Computed values

CO adsorbed on Ir(111) with an O precoverage of 9.7 nm⁻², surface cell area 1.03 nm²
functional: rev-vdW-DF2
remark: the layer rearranges into a higher form than its reference, and a lower one may exist; the search may have missed a lower arrangement of the layer
shortest interfacial C–Ir bond, adsorbate C to surface Ir: 1.86 angstrom
internal C-O bond length of the adsorbate: 1.15 angstrom